HSE06 run on Cs2TlAlCl6 (Fm-3m) finished: calculated smallest direct gap = 5.246 eV, hole mass (harmonic mean over directions) = 1.201 m_e
B3LYP run on Cd2BO3F (R-3c) finished: calculated smallest direct gap = 4.705 eV, shear modulus (Hill average) = 10.29 GPa, Young's modulus (Hill average) = 29.33 GPa, elastic constant C11 = 113.1 GPa, elastic constant C12 = 58.41 GPa, elastic constant C13 = 52.66 GPa
HSEsol run on HfCo4Ge3 (I4/mmm) (remark: doubtful: it relaxed to a cell whose proportions differ from the given one's by over 8%; without LO-TO splitting) finished: top optical phonon = 252 cm-1
r²SCAN run on HfTi2MoC2N2 (P1) finished: energy of formation = -1.23 eV/atom
LDA run on GeSe (P6_3/mmc), +2.4% biaxial strain in (10-10), no Poisson relaxation finished: density of states within about 0.2 eV of the Fermi level = 0.234 states/eV per atom, mean Fermi velocity = 4.997 10⁵ m/s, energy relative to the unstrained cell = 11.66 meV/atom, mean in-plane stress, positive in tension = 3.527 GPa
r²SCAN run on MgCd5S3Te3 (P3m1) finished: volume = 29.9 Å³/atom
LDA run on Hf2TiS2Se4 (P3m1) (remark: doubtful: it includes the strain energy of another functional's geometry) finished: energy of formation = -1.45 eV/atom
PET-OMat-S (machine-learned potential) run on Mg2Cd2S3Se (Cmm2) finished: energy relative to the Amm2 order = -0.885 meV/atom